According to r2SCAN meta-GGA, AlGeF5 (P212121) has a V/N of 12.9 Å3/atom.

At the r²SCAN+rVV10 level, LiInSe2 (Fd-3m) shows a total magnetic moment per atom of 0.00 Bohr magnetons per atom.